Calculated properties

formula  symmetry  system  theory  result
hexagonal Al₃PtZr₂  P6₃/mmc  -  r2SCAN meta-GGA  theoretical band gap 0.00 eV
ZnAs  Pbca  -  HSE06 hybrid DFT  theoretical smallest direct band-gap energy E_g,dir 1.39 eV
CuIn2PSe2  I-4m2  temperature: 300  HSE06 hybrid DFT  BTE-predicted c-direction phonon thermal conductivity κ_ph at 300 K in HSE06 6.14 W/(m K)
monoclinic Bi₂In₅Te(010) slab  Cm  -  r2SCAN+rVV10  surface formation energy 0.45 J/m^2
MgV2O6  P-1  -  r2SCAN meta-GGA  mass density 3.66 g cm⁻³; signed distance to the hull of all other phases (positive above) 17 meV/atom; E_coh 5.78 eV per atom
trigonal BaOTeZn  P3m1  temperature: 300  Boltzmann equation in r2SCAN  average lattice thermal conductivity at 300 K (r2SCAN) 3.42 W/(m K); κ_lat along the lowest-conductivity axis (T = 300 K, BTE, r²SCAN) 2.42 W/(m K); max/min LTC anisotropy at 300 K (DFT-r2SCAN + BTE) 1.62; average phonon linewidth-to-frequency ratio at 300 K from the Boltzmann transport equation with r2SCAN 2.30 %; fractional contribution of intermode tunnelling to κ_ph at T = 300 K from the phonon Boltzmann equation in r2SCAN 2.33 %
orthorhombic Ag₄BaTe₃  Cmcm  -  HSEsol  formation energy per atom -0.63 eV per atom
triclinic AsGeS  P1̄  temperature: 300, mass of: Ge, mass: 28.1  Boltzmann equation in r2SCAN+rVV10, with Ge's mass set to 28.1  r2SCAN Boltzmann-transport lattice thermal conductivity κ_lat at 300 K, averaged over x, y and z, with the mass of one element artificially changed 8.41 W/(m K); largest principal value of the r2SCAN BTE lattice thermal conductivity tensor at 300 K with the mass of one element artificially altered 16.41 W/(m K); r2SCAN BTE phonon thermal conductivity κ_ph in the direction of poorest heat conduction at 300 K, with one element assigned a different mass 1.86 W/(m K); lattice thermal conductivity anisotropy κ_max/κ_min at 300 K with one element's mass changed (BTE, r2SCAN) 8.84; direction-averaged κ_L at 300 K without isotope scattering (r2SCAN phonon BTE, modified atomic mass for one element) 8.52 W/(m K); mean relative phonon linewidth at 300 K (BTE, r2SCAN, one element's mass changed) 0.93 %
rhombohedral O₁₂P₃Ti₂V  R3̄c  -  r2SCAN+U  G 67 GPa; Young's modulus 174 GPa
monoclinic NbO₄Ta  C2/m  -  HSE06 hybrid DFT  theoretical band gap 0.84 eV
Ce6ScO12  R-3  -  r2SCAN meta-GGA  bulk elastic modulus 155 GPa
tetragonal N₂PtSr₂  I4/mmm  -  r2SCAN+rVV10  mean atomic volume 18.8 Å3/atom
LaCu2Ga2  P4/nmm  -  r2SCAN meta-GGA  mean atomic volume 18.3 Å3/atom
hexagonal CTeY₂  P6₃/mmc  -  Boltzmann equation in r2SCAN  fractional contribution of intermode tunnelling to κ_ph at T = 300 K from the phonon Boltzmann equation in r2SCAN 3.36 %; average phonon linewidth-to-frequency ratio at 300 K from the Boltzmann transport equation with r2SCAN 2.38 %
wurtz-stannite Cu₂MgSe₄Si  -  -  r2SCAN+rVV10  G 25 GPa; Young's modulus 67 GPa
trigonal Li₂MnO₈Ti₃  P31c  -  r2SCAN+U  lowest optical phonon frequency 72 cm^-1